Calculated properties

According to BEEF-vdW, AgF₆RbTi [P312, trigonal] has a volume per atom of 20.0 Å³ per atom. According to PBEsol+D3, Rb2KTeH [P4/mmm] has an electron band mass of 0.50 m_e. According to HSE06, OV [P4/nmm, tetragonal] (remark: without LO-TO splitting) has a highest optical phonon frequency at Γ of 522 cm-1. According to HSE06, LaO₈V₂Y [I-4, tetragonal] ((100) plane strained biaxially by -2%) has a calculated minimum direct band gap of 4.460 eV. According to PBEsol, FHLu₂O₂ [R3m, rhombohedral] has a maximum zone-centre vibrational frequency of the computational cell of 1020 cm-1 and an energy of mixing ΔE_mix (reference states: LuOH and LuOF, both in space group R-3m) of 14.74 meV/atom. At the DD-r2SCANH level, MgO₃Si post-perovskite [Cmcm, orthorhombic] (uniaxial ε_[010] = +2%, ε⊥ = 0) shows a calculated band-gap energy of 8.73 eV. Measurements on unstrained MgO3Si (enstatite, Pbca) find a band gap of 8.8 eV (300 K, normal-incidence specular reflectance). At the HSE06 level, BaSrF2 [R-3m] (-1.5% biaxial strain in the (0001) plane) (remark: without LO-TO splitting) shows a highest optical phonon frequency at Γ of 274 cm-1. At the PBEsol level, Cd₄HgS₄Te [Imm2, orthorhombic] ((001) plane strained biaxially by -2%) shows a strain-induced change in total energy of 3.169 meV/atom and an average in-plane normal stress (+ tensile, − compressive) of -0.967 GPa.